DFT results

| formula | symmetry | system | theory | remark | result |
|---|---|---|---|---|---|
| one H atom on free-standing graphene with a four-atom hole (one C and its three neighbours) | - | - | RPBE-D3(0) on r²SCAN+rVV10 geometries | barely checked against measurements | E_ads at the preferred site (vs. isolated atom, > 0 if bound) 2.56 eV; deepest-site energy referenced to half the gas-phase H2 energy, negative if favorable -0.28 eV; change in adsorption energy from the pristine sheet to the deepest site, negative if more strongly bound -1.73 eV |
| a-InGaZnO4 (cooling rate 3 K/ps) | - | O atom (neighbours Ga at 1.81 Å (which has 4 O), Zn at 1.97 Å (4 O), Zn at 2.04 Å (5 O)), defect-free, quenched sample 6, 1 eV broadening, energy scale calibrated to ZnO's measured peak | r²SCAN with half a core hole | not checked against measurements; a learned potential made the glass | O K-edge XANES peak height (absolute cross section, peak 1 of 3) 1.11 Mb; σ_peak (O K-edge, 2nd of 3 peaks) 0.83 Mb; O K-edge absorption cross section at the 3rd of 3 peaks 0.74 Mb |
| a-InGaO (In:Ga = 3:1) | - | O atom (bonded to 2 In and 1 Ga; 3.22 Å from the defect) at interstitial H (charge +1; as a hydroxyl; nearest metals In at 2.4 Å, In at 2.6 Å, In at 2.6 Å, In at 2.8 Å and In at 2.9 Å) | r²SCAN | such values missed their lab check; a learned potential made the glass | ¹⁷O quadrupolar coupling constant C_Q 4.90 MHz; asymmetry parameter η of the electric field gradient tensor 0.70 |
| SiMe3(NMe2) adsorbed on α-quartz SiO2(10-10) with 7.6 vicinal silanols per nm² | - | coverage 0.76 per nm², reacted: SiC5H16N (with H from the surface, unbound) | HSE06-D3//r²SCAN+rVV10 | the same calculation in r2SCAN+rVV10 missed its lab check; other products may be lower | reaction energy for chemisorption from the gas, with reaction at the surface (negative = exothermic) -1.00 eV |
| a-GaZnO (Ga:Zn = 5:1) | - | Ga atom (bonded to 4 O; 2.47 Å from the defect) at an O vacancy holding two H (charge +2; as one H on metal and a hydroxyl; the missing O was bonded to 3 Ga; nearest metals Ga at 1.8 Å, Ga at 1.8 Å, Ga at 2.5 Å, Ga at 3.3 Å and Ga at 3.4 Å) | r²SCAN | not checked against measurements; a learned potential made the glass; without the cell's charged background, about 0.2 eV higher per unit of positive charge; with the core hole its sign may differ | Ga 1s binding energy shift without final-state effects, relative to the Ga average in the defect-free film 0.44 eV; initial-state Ga 1s core-level binding energy shift relative to the same atom in the defect-free structure 0.19 eV |
| cubic gallium arsenide | - | pair made of a gallium antisite on the arsenic site and a missing arsenic atom (Ga_As–v_As), charge +2, spin 1/2, about Cs symmetry, nucleus: Ga with 1 Ga at 2.45 Å and 3 As at 2.47 to 2.50 Å, 2.45 Å from the atom with the most spin | r²SCAN on HSE06 geometries | probably depends on the cell's size | spin density integrated over the atom's Voronoi cell 0.002 electrons |
| amorphous In-Zn oxide (In:Zn = 1:2) | - | O atom (bonded to 1 In and 3 Zn; 2.92 Å from the defect) at an O vacancy holding two H (charge +2; as one H on metal and a hydroxyl; the missing O was bonded to 2 In and 2 Zn; nearest metals Zn at 1.9 Å, In at 2.4 Å, Zn at 2.7 Å, In at 2.7 Å and Zn at 3.1 Å) | LAK on r²SCAN geometries | such values missed their lab check; a learned potential made the glass; the sign means little, as η is near 1 | ¹⁷O quadrupolar coupling constant C_Q 2.09 MHz |
| diamond-cubic germanium | Fd-3m, cubic | copper at a substitutional site (Cu_Ge), at the measured lattice, charge -2, spin 1/2, about Cs symmetry, nucleus: Ge with 4 Ge at 2.45 to 2.46 Å, 4.1 Å from the atom with the most spin, mean of 2 alike | r²SCAN on HSE06 geometries | probably depends on the cell's size; sensitive to the k-mesh; the isotropic part lacks core polarization | isotropic ⁷³Ge hyperfine constant -7.59 MHz; ⁷³Ge dipolar hyperfine constant T (A∥ = a_iso + 2T) -1.88 MHz |
| bare AlN(10-10) surface | - | surface Al atom (bonded to 3 N, and to O of the adsorbate; level with the adsorbate-free surface's top heavy atom; Al-N 1.87 to 1.90 Å, Al-adsorbate O 1.88 Å; one of 3 alike) beside intact adsorbed W(CO)6, coverage 1.08 per nm² | r²SCAN on r²SCAN+rVV10 geometries | at best metastable, as a reacted form is lower; a bond of the surface opens | ground-state Bader charge of Al 2.43 e; final-state partial charge on Al from Bader analysis, including the charge of the core hole 2.71 e; max–min spread in initial-state Al 2p3/2 chemical shifts among like atoms 0.64 eV |
| hydroxylated (0001) surface of hexagonal La2O3 with 10.0 OH groups per nm² | - | Ta atom (in Cl4Ta; bonded to 4 Cl, and to O of the surface) of the adsorbed product of the step O-H* + TaCl5 → O-TaCl4* + HCl, coverage 0.83 per nm² | r²SCAN ΔSCF on r²SCAN+rVV10 geometries | not checked against measurements; one of several forms of this termination; the surface is metastable, as it has a lower form; the product may have lower forms; a little less sure, as it converged slowly; less sure for a transition metal in a compound | Ta 4f7/2 binding energy shift relative to Ta bonded to 5 Cl in gas-phase TaCl5 -2.78 eV; Ta 4f7/2 final-state shift (screening part only) vs. Ta bonded to 5 Cl in TaCl5(g) -0.94 eV |
| reaction Ni(iPr-amd)2* → Ni(CH3CH(CH3)NC(CH3)NC(CH3)CH3)(iPr-amd)* + H* on Al/Ni-terminated NiAl(110) precovered with 8.5 H per nm² | - | 1.64 nm² cell, iPr-amd: N,N'-diisopropylacetamidinate | harmonic transition-state theory on optB88-vdW//rev-vdW-DF2 | the same calculation in rev-vdW-DF2 missed its lab check on clean surfaces' barriers; the barrier may be far too high, as the path may not begin at the reactant's lowest pose; the surface itself rearranges; any barrier to entering the layer is left out; may be too fast, as any rise to the separated fragments isn't counted | log10 of the reactive sticking probability at 300 °C, assuming no blocking by the layer 0.0 |
| monoclinic ZrO2 | P21/c | C on O's site next to Nb on Zr's site, charge 0, spin 1/2, on the O site with 4 Zr at a mean 2.21 Å, about C1 symmetry, nucleus: Zr with 6 O at 2.04 to 2.29 Å and 1 C at 2.38 Å, 2.38 Å from the atom with the most spin | DD-PBE0 on HSE06 geometries | hardly checked against measurements for such a metal; this charge is never the stable one; the isotropic part lacks core polarization | axial hyperfine parameter b of ⁹¹Zr (defined by A∥ = a + 2b) -13.0 MHz |